HgH4TeO6 [Pna21, No. 33]
functional: r²SCAN+rVV10
mean atoms-in-molecules (AIM) charge on Hg: 1.14 e
mean atoms-in-molecules (AIM) charge on H: 0.65 e
mean atoms-in-molecules (AIM) charge on Te: 3.46 e
mean atoms-in-molecules (AIM) charge on O: -1.20 e

Pt3I8 [P41212, No. 92]
functional: r²SCAN+rVV10
mean atoms-in-molecules (AIM) charge on Pt: 0.01 e
mean atoms-in-molecules (AIM) charge on I: 0.00 e

IrLuK2O6 [Fm-3m, No. 225]
functional: r²SCAN
mean atoms-in-molecules (AIM) charge on K: 0.85 e
mean atoms-in-molecules (AIM) charge on Lu: 2.23 e
mean atoms-in-molecules (AIM) charge on Ir: 2.48 e
mean atoms-in-molecules (AIM) charge on O: -1.07 e

Li2BaBr4 [I-42d]
functional: r²SCAN+rVV10
mean atoms-in-molecules (AIM) charge on Li: 0.90 e
mean atoms-in-molecules (AIM) charge on Ba: 1.57 e
mean atoms-in-molecules (AIM) charge on Br: -0.84 e